Formula & Space group & Functional & States at the Fermi level [per eV per atom] \\
\hline
GaZn₁₅ & P6̄m2 & r2SCAN & 0.20 \\
Zn₅Ag₄La₂ & Fmmm & r2SCAN & 0.45 \\
Al₆RhRu₅ & Cmmm & r2SCAN & 0.68 \\
InMgSr & C2/m & r2SCAN & 0.54 \\
Cu₃PtU₂Si₄ & P4̄m2 & r2SCAN & 0.39 \\
Al₃CuNi₂Zr₃ & P6̄2m & r2SCAN & 0.46 \\
Sn2BiAs & R-3m & r2SCAN+rVV10 & 0.45 \\
Zn₇NiLa₂ & P4̄m2 & r2SCAN & 0.67 \\
TiPdPtZn & F-43m & r2SCAN & 0.67 \\
Sr8Ga2Ge & C2/m & r2SCAN & 0.39 \\
Ga₄Au₂Sc₃ & C2/m & r2SCAN & 0.43 \\
ZnIrRhCa₂ & Imm2 & r2SCAN & 0.47 \\
Ir₃RhCo₂ & R3̄m & r2SCAN & 1.09 \\
PtMg₃Ba & Pm3̄m & r2SCAN & 0.46 \\
ordered Hf₀.₅Ti₀.₅Bi₂ & I422 & r2SCAN+rVV10 & 0.36 \\
Pd₁₂FeSc₃ & P4/mmm & r2SCAN & 0.55 \\